Calculated properties

* GaAl7P2As6 in Pm: DFT-PBEsol theoretical E_g (direct) 1.307 eV
* C6Al2Cl10N2S4 in P-1: r²SCAN+D3(BJ) lowest zone-centre optic mode frequency (negative when imaginary) 37.54 cm⁻¹
* Hg3Be2S5 in R3m: DFT-r2SCAN hole effective mass (harmonic mean over directions) 0.268 mₑ
* RbNaCuP in P2_1/m: PBE0 theoretical E_g (direct) 2.626 eV
* TaPt5 in C2/m: DFT (LDA) near-Fermi-level density of states (DOS, window half-width ≈ 0.2 eV) 0.642 states/eV per atom
* CoRuAgCu in Pmm2: PBEsol+DMFT largest lasting magnetic moment of any d shell in the paramagnetic regime 1.274 μ_B, maximum short-time (τ = 0) d-shell moment 1.770 μ_B, quasiparticle mass renormalization 3.166
* MgBeMn4Se6 in P3m1: DFT-r2SCAN formation energy from the elements -0.95 eV atom⁻¹
* Mg4S2SeTe in P-4m2: PBEsol+D3(BJ) effective mass of electrons 0.24 mₑ
* CaAgTeF in P4/nmm, ε = +1% along [001], all other strain components zero: AM05 effective mass of electrons 0.20 mₑ
* MgAgCl3 in P2_1/m: DFT-r2SCAN energy per atom referenced to the R-3 structure 12.49 meV atom⁻¹
* PbZnS2 in P4/mmm: DFT-HSE06 theoretical band gap 0.00 eV
* α-AgAlO2, under uniaxial strain of -1.6% in the [1-100] direction: DFT-HSE06 strain averaged over the two transverse directions 0.302 %
* V7Rh in I4/mmm, -1% isotropic strain within the (001) plane: MACE-MPA-0 (machine-learned potential) energy difference ΔE with respect to the unstrained lattice 2.657 meV atom⁻¹, average in-plane normal stress (+ tensile, − compressive) -3.185 GPa
* Ag in Fm-3m, -0.75% isotropic strain within the (111) plane: DFT-PBEsol near-Fermi-level density of states (DOS, window half-width ≈ 0.2 eV) 0.260 states/eV per atom, Fermi-surface average of v_F 14.25 10⁵ m/s
* Ag3HfF7 in Cm, under uniaxial strain of -2.4% in the [100] direction: DFT-r2SCAN atomic volume 14.2 Å³/atom
* VCr4Mo2 in R-3m: DFT-r2SCAN formation energy from the elements 0.16 eV atom⁻¹